With DFT (LDA), we obtain for cation-codoped polar orthorhombic HfO₂ containing Y (6.25% of cation sites) and Ta (6.25% of cation sites) ((001) film, +2% biaxial strain, Hf₂₈Y₂Ta₂O₆₄ SQS cell, single domain, axis 1 = long axis, axis 3 ∥ P (fluorite reference)) (remark: not checked against measurements) a second-order elastic constant C11 of 316 GPa, a second-order elastic constant C22 of 385 GPa, a second-order elastic constant C33 of 356 GPa, a second-order elastic constant C23 of 118 GPa, a second-order elastic constant C13 of 95 GPa and a second-order elastic constant C12 of 107 GPa. With r2SCAN + T-matrix and Boltzmann transport, we obtain for Ta on In's site in zinc-blende InAs (F-43m) (charge +2, no free-carrier scattering, 1e20 defects/cm³) (remark: this method missed its lab check on dopants that give free carriers; the defect's scattering is probably a little low; the change in the bonds probably reaches beyond the atoms calculated; the host's gap nearly or wholly closes in this functional) an average defect scattering rate of 0.5 THz phonons from the force-constant difference alone of 0.12 ns⁻¹, an average defect scattering rate of 1 THz phonons from the force-constant difference alone of 5.4 ns⁻¹, an average defect scattering rate of 1.5 THz phonons from the force-constant difference alone of 38 ns⁻¹ and an average defect scattering rate of 2 THz phonons from the force-constant difference alone of 71 ns⁻¹. With DFT-r2SCAN, we obtain for cation-codoped polar orthorhombic ZrO₂ containing Y (12.5% of cation sites) and Mo (6.25% of cation sites) (fully relaxed, single Zr₂₆Y₄Mo₂O₆₄ SQS) (remark: not checked against measurements; uncertain, as one strain is very soft) a Hill-averaged bulk modulus of 165 GPa and an isotropic aggregate shear modulus, (GV + GR)/2 of 87 GPa. With B2GP-PLYP-D3(BJ)//ωB97X-D3(BJ), we obtain for the gas-phase dissociative ionization e⁻ + InMe(OH) → InMe + OH⁺ + 2 e⁻ (remark: not checked against measurements) a thermochemical onset at 0 K of 15.34 eV. With DFT-r2SCAN, we obtain for an O atom (bonded to 2 In, 1 Ga and 1 Zn; 2.94 Å from the defect) at an O vacancy (charge 0; the missing O was bonded to 1 In, 1 Ga and 1 Zn; nearest metals Ga at 1.4 Å, In at 1.8 Å, Zn at 2.0 Å, In at 3.6 Å and In at 3.8 Å) in non-crystalline In–Ga–Zn oxide with [In]:[Ga]:[Zn] = 2:1:1 (remark: not checked against measurements; a learned potential made the glass; with the core hole its sign may differ) an initial-state oxygen 1s core-electron binding energy minus its mean value in the film without defects of 0.04 eV and an initial-state ΔBE(O 1s) vs. the same atom without the defect of -0.16 eV. With DFT-PBEsol, we obtain for the tetragonal polymorph of ZrO₂ (P42/nmc) with 6.25% of its cation sites taken by La and 6.25% by Ta (epitaxially strained to the (001) plane of the polar phase at +2% biaxial strain, in its own lowest-energy orientation, single Zr₂₈La₂Ta₂O₆₄ SQS) (remark: not checked against measurements; the tetragonal cell is distorted, and is tetragonal only on average) a mean electronic dielectric constant of 5.44. With r2SCAN-D4//rev-vdW-DF2, we obtain for solid Al2(OtBu)6 (molecular crystal, space group P-1, 1 formula unit per primitive cell, hypothetical packing copied from the In analogue, an ordered model of a disordered crystal) (remark: the same calculation in rev-vdW-DF2 missed its lab check on differences between like compounds; melting and decomposition are ignored; this method overstates metal-organics' vapor pressures, on average over tenfold) a log10(p_vap/Pa) at 25 °C of -1.1, a log10(p_vap/Pa) at 100 °C of 2.8, a log10(p_vap/Pa) at 150 °C of 4.7, a log10(p_vap/Pa) at 200 °C of 6.1 and a T_subl at p_sat = 1 Torr of 357 K. With DFT-HSE06, we obtain for an In vacancy with added 3 H near the interface of amorphous Al2O3 on amorphous In3GaZn2O8 (2.3 Å into the amorphous In3GaZn2O8 from interface 1) (remark: one site in one model; the glass itself may hold the carrier; this method missed its lab check) an Et − Ev (+4/+3), a-In₃GaZn₂O₈ of 0.48 eV and an Et − Ev (+3/+2), a-In₃GaZn₂O₈ of 0.91 eV. Calculations on the reaction cyclo[CCCHCHCHCH]* → CCHCHCHCHC* on Si-terminated C54-TiSi2(111) with harmonic transition-state theory on rev-vdW-DF2 (remark: this method missed its lab check on barriers; the surface itself rearranges; a much lower path may exist) yield a log10(k1/s⁻¹), forward step, T = 200 °C of -8.2, a log10(k1/s⁻¹), forward step, T = 300 °C of -4.6, a log10(k1/s⁻¹), forward step, T = 400 °C of -2.0 and a log₁₀ of the backward rate constant kb (s⁻¹) at 300 °C of 3.6. With DFT-r2SCAN, we obtain for the hcp Ru(0001) / ~10 Å melt-quenched W₅Si₃ / hcp Ru(0001) junction (3 small samples averaged, order bottom to top, close-packed directions aligned) (remark: this method missed its lab check; a learned potential made the glass) a W_sep,rigid at the weakest cut of 4.85 J/m2 and a relaxed work of separation at the weakest rigid cut of 3.94 J/m2. Calculations on HfCl4 adsorbed on a full inhibitor layer of butyl(dimethylamino)dimethylsilane (bound by SiMe2(nBu)(NMe2) → SiC8H20N* + ½ H2; 1.3 per nm²), less one molecule per cell, on bare Cu(111) slab (1.48 nm² supercell, gas pressure 10 Pa) with transition-state theory on rev-vdW-DF2//r2SCAN+rVV10 (remark: not checked against measurements; with estimated vibrations) yield a log10(equilibrium coverage) of the molecularly adsorbed species at 250 °C, as a fraction of sites and with reactions neglected of -3.2. With r2SCAN+rVV10, we obtain for In(NMe2)3 adsorbed on bare amorphous InGaZnO4 (not dissociated, surface concentration 0.86E14 cm-2) (remark: not checked against measurements; one small patch, and a learned potential made the glass; counts from the monomer, though the vapour can be largely dimers) an Ead (negative values indicate attraction to the surface) of -4.78 eV. Calculations on gaseous SnFBr3⁺ (doublet, cation of: tribromofluorotin) with ωB97X-D3(BJ) yield a zero point energy (ZPE) of 0.124 eV, an ω_min (harmonic) of 55 1/cm and a largest harmonic wavenumber of 702 1/cm. Calculations on Sn(NMe2)4 adsorbed on bare rutile SnO2(110) (coverage 0.78 per nm², intact) with r2SCAN+rVV10 (remark: not checked against measurements; depends on the slab's thickness) yield an Ead (negative values indicate attraction to the surface) of -3.29 eV. With DFT-r2SCAN, we obtain for an O atom (bonded to 3 In at 2.05 to 2.08 Å) in amorphous In2O3 (defect-free, quenched sample 2) (remark: such values missed their lab check; a learned potential made the glass) an oxygen-17 quadrupolar coupling C_Q of 4.83 MHz and an EFG asymmetry parameter η of 0.48. Calculations on interstitial Ru in amorphous HfSiO₄ (-1 charge state, Fermi level at the middle of the gap, averaged over supercells using the most stable site in each) with HSE06 on r2SCAN geometries (remark: not checked against measurements; a learned potential made the glass) yield a solution energy relative to a free Ru atom of -0.73 eV.